## monoclinic HfO2 (space group P21/c), Mn on Hf's site, net spin 4 μB at charge -1 and 5 μB at charge -2
DFT (r2SCAN) results
remark: such barriers missed their lab check, and real ones can be far lower
nonradiative electron capture barrier in the Marcus approximation, charge state -1 before capture: 0.14 eV

## 4H-silicon carbide (space group No. 186), Ti in an interstitial position, spin state with total moment 1 μB for defect charge +3 and 2 μB for defect charge +2
HISS results
remark: the carrier changes its orbital on the way; such barriers missed their lab check, and real ones can be far lower
hole capture barrier from Marcus theory (initial charge state +2): 0.11 eV

## α-quartz silica, Fe in an interstitial position, spin state with total moment 4 μB for defect charge 0 and 3 μB for defect charge -1
DFT (r2SCAN) results
remark: the spin is unsure; the carrier changes its orbital on the way; one vibration describes it poorly; such barriers missed their lab check, and real ones can be far lower
nonradiative electron capture barrier in the Marcus approximation, charge state 0 before capture: 0.01 eV

## wurtzite AlN (space group P63mc), Be on Al's site next to a vacancy of Al, net spin 0 μB at charge -2 and 1 μB at charge -3
HISS results
remark: the spin is unsure; may be a broken-symmetry spin state; the pair isn't bound at some charges; other motions may carry the capture; such barriers missed their lab check, and real ones can be far lower
nonradiative electron capture barrier in the Marcus approximation, charge state -2 before capture: 1.54 eV

## α-alumina (space group No. 167), Ca replacing Al, spin state with total moment 3 μB for defect charge +2 and 2 μB for defect charge +1
DD-r²SCAN results
remark: the spin is unsure; the carrier changes its orbital on the way; such barriers missed their lab check, and real ones can be far lower
hole capture barrier from Marcus theory (initial charge state +1): 0.02 eV

## HfZrO4 (space group Pc), W on Hf's site, net spin 0 μB at charge +2 and 1 μB at charge +1
DFT (r2SCAN) results
remark: such barriers missed their lab check, and real ones can be far lower
nonradiative electron capture barrier in the Marcus approximation, charge state +2 before capture: 0.39 eV

## beta-silicon nitride, complex of Ge replacing Si and a N monovacancy, N site type: 3 × Si at mean 1.74 Å, spin polarization 0 μB at q = -1 and 1 μB at q = -2, metastable minimum used for q = -1
DD-r²SCAN results
remark: such barriers missed their lab check, and real ones can be far lower
nonradiative electron capture barrier in the Marcus approximation, charge state -1 before capture: 0.10 eV

## monoclinic gallium oxide, C replacing O, O site type: 3 × Ga at mean 1.91 Å, spin polarization 1 μB at q = +3 and 0 μB at q = +2, metastable minimum used for q = +3
hybrid DFT (HSE06) results
remark: it has rearranged away from the named sites; one charge is never the lowest (negative U); such barriers missed their lab check, and real ones can be far lower
nonradiative electron capture barrier in the Marcus approximation, charge state +3 before capture: 0.25 eV

## diamond cubic Si (space group Fd-3m), Pt on Si's site next to interstitial H, net spin 1 μB at charge 0 and 0 μB at charge -1
hybrid DFT (HSE06) results
remark: the spin is unsure; other motions may carry the capture; the carrier changes its orbital on the way; such barriers missed their lab check, and real ones can be far lower
nonradiative electron capture barrier in the Marcus approximation, charge state 0 before capture: 0.17 eV

## monoclinic zirconia, Te replacing O, O site type: 3 × Zr at mean 2.09 Å, spin polarization 0 μB at q = +2 and 1 μB at q = +1, metastable minimum used for q = +1
HISS results
remark: it has rearranged away from the named sites; one charge is never the lowest (negative U); such barriers missed their lab check, and real ones can be far lower
nonradiative electron capture barrier in the Marcus approximation, charge state +2 before capture: 0.04 eV

## hafnon (hafnium silicate), Si monovacancy, spin state with total moment 2 μB for defect charge 0 and 1 μB for defect charge -1
DFT (r2SCAN) results
remark: the same atoms are lower as another defect; such barriers missed their lab check, and real ones can be far lower
nonradiative electron capture barrier in the Marcus approximation, charge state 0 before capture: 1.78 eV
hole capture barrier from Marcus theory (initial charge state -1): 0.02 eV

## zinc blende GeSi, Pd replacing Si, alloy with ordered site occupancy, spin-only moment 0 μ_B at charge state 0, 1 μ_B at charge state -1
DD-r²SCAN results
remark: the same atoms are lower as another defect; the spin is unsure; other motions may carry the capture; the carrier changes its orbital on the way; such barriers missed their lab check, and real ones can be far lower
hole capture barrier from Marcus theory (initial charge state -1): 0.55 eV